1. Hf5Se2S13 (P2_1/m): a calculation of effective masses (r2SCAN on HSE06+D3's structure, without spin-orbit coupling) mean hole effective mass mh* 0.83 m₀, DOS effective mass of electrons mde 1.11 m₀, electron effective mass in the lightest direction 0.15 m₀, maximum directional electron effective mass 2.33 m₀, splitting between the lowest and next conduction bands at the conduction band minimum 0.07 eV, hole DOS mass 1.67 m₀
2. K2Li3InO4 (P21/c): DFT (r2SCAN) formation enthalpy -1.79 eV/atom